We ran HSE06, with a core hole and no reference on orthorhombic cerium zirconium oxide (Ce$_{5}$Zr$_{3}$O$_{16}$) in C222 and found that its mean O 1s core-level binding energy from HSE06 core-hole calculations is 525.97 eV.